DFT results

PBEsol+D3 predicts that a neutral N vacancy (site 1 of 4) in Al3N2P (space group Cm) (36-atom cell) (remark: doubtful) has a cell spin magnetic moment of 0.075 Bohr magnetons and a largest single-site spin moment (m<sub>max</sub>) of 0.013 Bohr magnetons.

DFT-PBEsol gives the neutral S vacancy in Cs1 O8 S2 V1 (space group P-3, no. 147) (36-atom cell) (remark: doubtful: the moment doesn't fit the electron count, so bands are partly filled on this k-mesh) a cell spin magnetic moment of 2.535 Bohr magnetons and a largest single-site spin moment (m<sub>max</sub>) of 1.201 Bohr magnetons.

AM05 predicts that a Ba substitutional on Cs in Au1 Cs1 H3 N1 (space group C2/c, no. 15) (1 in 8) (remark: doubtful) has a cell spin magnetic moment of 0.176 Bohr magnetons and a largest single-site spin moment (m<sub>max</sub>) of 0.040 Bohr magnetons.

DFT-PBEsol predicts that a Sb substitutional on Si in CaZnSi<sub>2</sub>O<sub>6</sub> clinopyroxene (1 in 8) has a cell spin magnetic moment of 1 Bohr magnetons and a largest single-site spin moment (m<sub>max</sub>) of 0.176 Bohr magnetons.

r²SCAN+rVV10 predicts that neutral antisite Nb on the Ca sublattice in Ca2 Cr1 Nb1 O6 (space group P2<sub>1</sub>/c, no. 14) (40-atom cell) (remark: not the ground state) has a cell spin magnetic moment of 13 Bohr magnetons and a largest single-site spin moment (m<sub>max</sub>) of 2.509 Bohr magnetons.

r²SCAN+D3(BJ) gives an In substitutional on Sr in O4 Sn1 Sr2 (space group Cmce, no. 64) (1 in 8) a cell spin magnetic moment of 1 Bohr magnetons and a largest single-site spin moment (m<sub>max</sub>) of 0.174 Bohr magnetons.

DFT-PBEsol gives a C substitutional on O (site 3 of 3) in O11 Sr1 Ta4 (space group P6<sub>3</sub>22, no. 182) (1 in 22) a cell spin magnetic moment of 2 Bohr magnetons and a largest single-site spin moment (m<sub>max</sub>) of 1.031 Bohr magnetons.

BEEF-vdW predicts that neutral antisite Cu on the B sublattice (site 2 of 4) in B4 Cu1 Li6 O10 (space group P1, no. 1) (42-atom cell) has a cell spin magnetic moment of 2 Bohr magnetons and a largest single-site spin moment (m<sub>max</sub>) of 0.599 Bohr magnetons.

vdW-DF-cx predicts that a neutral Cu interstitial in Ba2TiSnO6 (space group Fm-3m) (30-atom cell) (remark: doubtful: the moment doesn't fit the electron count, so bands are partly filled on this k-mesh) has a cell spin magnetic moment of 0.755 Bohr magnetons and a largest single-site spin moment (m<sub>max</sub>) of 0.217 Bohr magnetons.

r²SCAN+rVV10 gives a Li substitutional on Hg in Ba1 Br2 Hg1 O2 Pb1 (space group Cm, no. 8) (1 in 4) a cell spin magnetic moment of 1 Bohr magnetons and a largest single-site spin moment (m<sub>max</sub>) of 0.220 Bohr magnetons.

r²SCAN+rVV10 gives the neutral Mo vacancy (next to 5 S and 1 Te) in a sheet of Mo4 S5 Se2 Te1 (36-atom cell) (remark: doubtful: the moment doesn't fit the electron count, so bands are partly filled on this k-mesh) a cell spin magnetic moment of 1.508 Bohr magnetons and a largest single-site spin moment (m<sub>max</sub>) of 0.300 Bohr magnetons.

GAM predicts that a Sn substitutional on Ni in Cu3Au-type MnNi<sub>3</sub> (1 in 24) (remark: doubtful) has a cell spin magnetic moment of 41.02 Bohr magnetons.

DFT-PBEsol gives a Ti substitutional on In in F6 In1 Sb1 (space group C2/m, no. 12) (1 in 4) (remark: doubtful: it relaxed to a cell whose proportions differ from the given one's by over 8%) a cell spin magnetic moment of 1 Bohr magnetons and a largest single-site spin moment (m<sub>max</sub>) of 0.539 Bohr magnetons.

DFT-HSE06 predicts that a Ni substitutional on Cu in Cu1 Pt7 (space group Fm-3m, no. 225) (1 in 4) (remark: doubtful) has a cell spin magnetic moment of 13.63 Bohr magnetons.

r²SCAN+D3(BJ) predicts that a neutral Mg vacancy in MgZnSiO4 (space group Pmc21) (28-atom cell) has a cell spin magnetic moment of 2 Bohr magnetons and a largest single-site spin moment (m<sub>max</sub>) of 0.227 Bohr magnetons.

PBEsol+SOC gives a neutral I interstitial in Al1 I1 O6 Ra1 (space group P312, no. 149) (27-atom cell) (remark: doubtful: the cell's symmetry or starting geometry may have kept it from a lower structure) a cell spin magnetic moment of 0.935 Bohr magnetons and a largest single-site spin moment (m<sub>max</sub>) of 0.399 Bohr magnetons.

DFT-HSE06 predicts that the neutral Cd vacancy in Cd1 O6 Sn1 W1 (space group P4<sub>2</sub>nm, no. 102) (36-atom cell) has a cell spin magnetic moment of 2 Bohr magnetons and a largest single-site spin moment (m<sub>max</sub>) of 0.519 Bohr magnetons.

r²SCAN+rVV10 predicts that Cl substituting for O (2-fold site) in Ni2V2O7 (space group C2/m) (1 in 21) has a cell spin magnetic moment of 13 Bohr magnetons and a largest single-site spin moment (m<sub>max</sub>) of 1.671 Bohr magnetons.

DFT (LDA) gives a neutral I vacancy in Ca4N2ClI (space group R-3m) (32-atom cell) (remark: doubtful: the moment doesn't fit the electron count, so bands are partly filled on this k-mesh) a cell spin magnetic moment of 0.556 Bohr magnetons and a largest single-site spin moment (m<sub>max</sub>) of 0.009 Bohr magnetons.

DFT-PBEsol gives a neutral N vacancy (3-fold site) in SrN6 (space group Fddd) (56-atom cell) (remark: doubtful) a cell spin magnetic moment of 1 Bohr magnetons and a largest single-site spin moment (m<sub>max</sub>) of 0.148 Bohr magnetons.

N12 predicts that a S substitutional on F in Cs<sub>2</sub>KCuF<sub>6</sub> double perovskite (1 in 24) (remark: doubtful: the moment doesn't fit the electron count, so bands are partly filled on this k-mesh) has a cell spin magnetic moment of 6.741 Bohr magnetons and a largest single-site spin moment (m<sub>max</sub>) of 1.005 Bohr magnetons.

DFT-PBEsol gives a F substitutional on O (14-fold site) in La3 N3 O2 Si1 (space group Fmm2, no. 42) (1 in 8) (remark: doubtful) a cell spin magnetic moment of 0.287 Bohr magnetons and a largest single-site spin moment (m<sub>max</sub>) of 0.018 Bohr magnetons.

DFT-PBEsol gives a Si substitutional on O (next to 4 Gd) in pyrochlore Gd<sub>2</sub>Sn<sub>2</sub>O<sub>7</sub> (1 in 28) a cell spin magnetic moment of 58 Bohr magnetons and a largest single-site spin moment (m<sub>max</sub>) of 6.850 Bohr magnetons.

DFT-HSE06 gives a neutral As interstitial in As1 S1 U1 (space group P4/nmm, no. 129) (24-atom cell) a cell spin magnetic moment of 16.79 Bohr magnetons and a largest single-site spin moment (m<sub>max</sub>) of 2.239 Bohr magnetons.